DFT (PBEsol) gives Sn at the Σ9 (114)[1-10] symmetric tilt grain boundary in fcc Ir (one solute atom per 1.25 nm²) (remark: the same calculation in r2SCAN missed its lab check) an impurity segregation energy from substitutional solution in bulk iridium, energetically most favourable site (negative if bound) of -1.28 eV.